Q: What does PBE+D3(BJ) give for ordered MoSe1.5Te0.5 (space group P3m1) ((0001) biaxial strain, ε = -0.75%)?
A: The lattice parameter along the a axis is 3.306 Å, the lattice parameter c is 13.01 Å, the density is 7.503 g/cm^3, the average nearest-neighbor distance ⟨d_NN⟩ is 2.556 Å, the minimum distance from Mo to its nearest neighbors is 2.521 Å and the distance from Mo to its farthest first-shell neighbor is 2.700 Å.

Q: What does MACE-MPA-0+D3(BJ) (machine-learned potential) give for NaLiTa2O6 (space group Cmmm)?
A: The enthalpy of formation is -2.83 eV/atom.

Q: What does GGA-PBEsol give for ordered Ga0.5Al0.5N (space group Pm) ((010) biaxial strain, ε = -2.4%)?
A: The CBM effective mass is 0.26 m₀.

Task: estimate the r²SCAN result for cubic Cs2SnBr6.
Answer: theoretical E_g 1.82 eV

Q: What does GGA-PBEsol give for ZrSiO4 (space group F-43m) (on the lattice of GeSiO4)?
A: The C11 is 203.2 GPa, the C12 is 245.0 GPa and the C44 is -60.16 GPa.

Task: estimate the PET-MAD-S 1.6 (machine-learned potential) result for WRe3S4Te4 (space group R3m).
Answer: B_0 74 GPa

Task: estimate the GW (G0W0@PBE) result for ordered Ge0.75Si0.25O2 (space group R-3) ([1-100] axis strained uniaxially by +1.6%).
Answer: theoretical E_g 2.94 eV

Task: estimate the PET-OMat-S (machine-learned potential) result for AgNiPdSn (space group Amm2).
Answer: G_Hill 22.82 GPa, VRH-averaged elastic modulus E 64.43 GPa, Poisson's ratio ν_H in the Hill approximation 0.411, isotropic aggregate V_P 3.893 km s⁻¹, transverse elastic wave velocity in the polycrystal 1.510 km s⁻¹ and Debye temperature Θ_D from the average sound velocity 201.3 K